Calculated properties

DFT-LDA run on Ag3AuIn8 (P422) finished: energy of mixing from AgIn2 and AuIn2 in the I4/mcm structure = -3.999 meV/atom
HSE run on Y8C3Se4O (R-3m) finished: density of states within about 0.4 eV of the Fermi level = 0.225 states/eV per atom
r²SCAN+SOC run on YCu4Zn2 (I4/mmm), (101) surface plane, 3.9-Å-thick slab finished: work function = 4.48 eV
HSE run on GaAlNP (Pmc21), (110) surface plane, 9.1-Å-thick slab finished: calculated band gap = 2.29 eV